A (010) slab of CoPt2Ni3 [#8] (3.9 Å thick film) was studied in r²SCAN+rVV10, where its net moment equals 1.00 μB per atom.
Within PBEsol, a film with its surfaces parallel to the (110) planes of Nb3Au2 (around 10 angstroms thick, outermost niobium swapped out for titanium) is found to have a net moment of 0.22 μB per atom.
A (110) slab of Cs2AgFeCl6 double perovskite (14.3 Å thick film) was studied in AM05 (remark: not the ground state; doubtful: the smearing may have much effect on the result), where its net moment equals 0.50 μB per atom.
A (110) slab of TaNbCrFe [#99] (8.6 Å thick film) was studied in HSE06, where its net moment equals 0.63 μB per atom.
A (100) slab of MnGe2 [#140] (11.7 Å thick film) was studied in HSE06, where its net moment equals 1.13 μB per atom.
Within PBEsol, the (001) surface of GdScGe [I4/mmm] (15.5 Å film) is found to have a net moment of 2.54 μB per atom.
A (100) slab of TiVAl2 [#139] (5.8 Å thick film) was studied in PBEsol, where its net moment equals 0.13 μB per atom.
Within r²SCAN+rVV10, a (110) slab of Nb5CrMn4 [#123] (8.6 Å thick film) is found to have a net moment of 0.54 μB per atom.